* Rh<sub>3</sub>IrTi<sub>4</sub>As<sub>4</sub> (P-43m, No. 215), on the lattice of Hf4IrRh3As4: rSCAN m<sub>h</sub>* (harmonic average over directions) 0.482 m0
* PbSnCaSrTe<sub>4</sub> (P2/m, No. 10), +3% uniaxial strain along [010]: GLLB-SC m<sub>h</sub>* (harmonic average over directions) 0.379 m0